First-principles data

DFT-r2SCAN run on YSi2 in P6/mmm, dilute B solute on Si's site finished: heat of solution at saturation = 0.48 eV, change of volume = -10.1 Å³ per solute atom, strongest binding with a neighbouring vacancy = -0.70 eV